Compound	Space group	Functional	Remark	Result
Rh3PtB4	C222, #21	PET-OMat-S (machine-learned potential)	-	highest zone-center phonon frequency of the computed cell 762.8 1/cm
BeAg2IBr3	Cm, #8	DFT-r2SCAN	-	highest zone-center phonon frequency of the computed cell 480.1 1/cm; energy relative to the composition-weighted average of BeAg2I4 and BeAg2Br4 in their I-42m forms -0.873 meV/atom
Ba4Co2Ag2CN	I4/mmm, #139	MACE-MPA-0 (machine-learned potential)	-	highest zone-center phonon frequency of the computed cell 731.4 1/cm
corundum-type divanadium trioxide	R-3c, #167	DFT-PBEsol	doubtful: the result may have an error that comes from the set-up or the analysis	highest zone-center phonon frequency of the computed cell 633.3 1/cm